Q: What does rSCAN give for L12 Pt$_3$Ti [Pm$\bar{3}$m, cubic] (remark: doubtful)?
A: The electronic density of states near the Fermi level (within about 0.2 eV) is 0.394 states/eV per atom and the mean Fermi velocity ⟨v$_F$⟩ is 2.612 10⁵ m/s.

Task: estimate the DFT-HSE06 result for Al$_3$Sc$_2$BN$_6$ [R3, rhombohedral] (+3% biaxial strain in the (0001) plane).
Answer: calculated direct gap E$_g$,dir 4.482 eV and direction-averaged hole mass m$_h$ (harmonic mean) 0.739 m0

Task: estimate the SG4 result for Ni$_3$IrCa$_2$P$_4$ [P$\bar{4}$m2, tetragonal] (at 4 GPa).
Answer: electronic density of states near the Fermi level (within about 0.2 eV) 0.554 states/eV per atom

Task: estimate the DFT-PBEsol result for Cu$_6$LuS$_8$ [Fm$\bar{3}$m, cubic].
Answer: volume 21.7 Å^3/atom

Task: estimate the rev-vdW-DF2 result for ordered Hf$_{0.5}$Ti$_{0.5}$PtS$_4$ [P2/m, monoclinic].
Answer: calculated direct gap E$_g$,dir 0.538 eV

Task: estimate the DFT-r2SCAN result for ordered Sr$_{0.5}$Ca$_{0.5}$RuO$_3$ [P4/mmm, tetragonal] (on the lattice of SrCaSn2O6).
Answer: electronic density of states near the Fermi level (within about 0.2 eV) 0.262 states/eV per atom, electron spin polarization in an energy window around E$_F$ -55.09 % and maximum spin magnetic moment on a single atom 1.614 Bohr magnetons

Task: estimate the DFT-r2SCAN result for Al$_3$Ni$_2$Co$_3$Ti$_2$ [P4mm, tetragonal] (at 8 GPa) (remark: doubtful: the cells may be in different spin or electronic states, so their differences needn't come from the stated change).
Answer: net spin moment 0.13 μ_B/atom

Task: estimate the DFT-r2SCAN result for Ag$_3$AuBa$_2$Ge$_4$ [P$\bar{4}$m2, tetragonal] (at 6 GPa).
Answer: dilatation ΔV/V -7.245 %

Task: estimate the HSE12 result for Rh$_2$TaB$_4$ [Immm, orthorhombic] (on the lattice of TaCo2B4).
Answer: electronic density of states near the Fermi level (within about 0.2 eV) 0.133 states/eV per atom

Q: What does DFT-HSE06 give for CoUP$_2$ [P4/nmm, tetragonal]?
A: The net spin moment is 0.66 μ_B/atom.

Q: What does SevenNet-0 (machine-learned potential) give for ordered Y$_2$GeSe$_{0.5}$S$_{0.5}$ [R3m, rhombohedral]?
A: The E$_f$ is -1.38 eV atom⁻¹.

Q: What does MACE-MPA-0 (machine-learned potential) give for Au$_2$CoSc$_3$ [P4/mmm, tetragonal]?
A: The bulk modulus B is 93 GPa.

Q: What does DFT-PBEsol give for Ga$_3$BP$_4$ [I$\bar{4}$2m, tetragonal] (at 3 GPa)?
A: The volume is 17.1 Å^3/atom.

Q: What does rev-vdW-DF2 give for GaBN$_2$ [Aem2, orthorhombic]?
A: The volume is 10.9 Å^3/atom.

Task: estimate the TASK result for ordered Al$_{0.5}$Ga$_{0.5}$SbN$_2$ [I$\bar{4}$, tetragonal].
Answer: electronic density of states near the Fermi level (within about 0.2 eV) 0.206 states/eV per atom

Q: What does DFT-r2SCAN give for La4Bi3Te [P2/c] (+0.5% biaxial strain in the (100) plane)?
A: The calculated electronic band gap is 0.00 eV.

Task: estimate the DFT-r2SCAN result for NiPt$_7$ [Fm$\bar{3}$m, cubic] (-3% uniaxial strain along [111]).
Answer: net spin moment 0.36 μ_B/atom

Task: estimate the SevenNet-l3i5+D3(BJ) (machine-learned potential) result for C16H22Br6F2N2Pb [P-1].
Answer: E$_f$ -0.35 eV atom⁻¹

Q: What does DD-RSH-CAM give for BiSr$_2$TlO$_5$ [Immm, orthorhombic]?
A: The calculated electronic band gap is 3.85 eV.

Q: What does r2SCAN+SOC give for W$_2$V$_5$ [R$\bar{3}$m, rhombohedral]?
A: The electronic density of states near the Fermi level (within about 0.2 eV) is 1.210 states/eV per atom.

Task: estimate the rVV10 result for Sn2ZrSSe5 [P3m1].
Answer: volume 26.3 Å^3/atom

Task: estimate the TPSS result for L12 Rh$_3$V (+2.4% biaxial strain in the (111) plane, other dimensions held).
Answer: electronic density of states near the Fermi level (within about 0.2 eV) 0.637 states/eV per atom, mean Fermi velocity ⟨v$_F$⟩ 4.576 10⁵ m/s, energy difference ΔE with respect to the unstrained lattice 30.30 meV atom⁻¹ and average in-plane stress (tensile positive) 14.38 GPa

Task: estimate the DFT-PBEsol result for MgTiP2O8 [C2/m].
Answer: average electron effective mass 2.39 m0

Task: estimate the DFT-r2SCAN result for Ti$_3$Cr$_2$O$_8$ [C2/m, monoclinic].
Answer: E$_f$ -2.87 eV atom⁻¹

Task: estimate the SCAN+rVV10 result for C10HgMn2O10 [P-1] (+4.5% biaxial strain in the (010) plane).
Answer: calculated electronic band gap 3.06 eV

Q: What does HSE06+D3 give for C$_7$H$_6$Cl$_4$N$_2$O$_2$ [Cc, monoclinic] (at 4 GPa)?
A: The average electron effective mass is 3.12 m0.

Task: estimate the DFT-PBEsol result for Pb4GeS5 [I4] (-0.8% biaxial strain in the (001) plane).
Answer: calculated direct gap E$_g$,dir 0.446 eV

Task: estimate the DFT-r2SCAN result for PbAuAgO$_2$ [C2/c, monoclinic].
Answer: volume 17.9 Å^3/atom

Q: What does DFT-HSE06 give for anti-CdI2-type tantalum hemicarbide (-1.5% biaxial strain in the (10-10) plane) (remark: doubtful)?
A: The mean Fermi velocity ⟨v$_F$⟩ is 5.197 10⁵ m/s.

Q: What does DFT-HSE06 give for HfNi2Al5 [I4/mmm]?
A: The calculated electronic band gap is 0.00 eV.

Q: What does DFT-r2SCAN give for W$_2$HfTa [Fm$\bar{3}$m, cubic]?
A: The calculated electronic band gap is 0.00 eV.

Q: What does SOGGA give for Co$_4$Si$_5$ [I4/mmm, tetragonal] (on the lattice of Co4Ni5)?
A: The calculated electronic band gap is 0.00 eV.